First-principles data

1. ordered HfTe₁.₅Se₀.₅ (P3m1): MACE-MPA-0 (machine-learned potential) (remark: doubtful: it includes the strain energy of another functional's geometry) HfSe₂–HfTe₂ mixing energy (P3̄m1 endmembers as reference) 7.335 meV atom⁻¹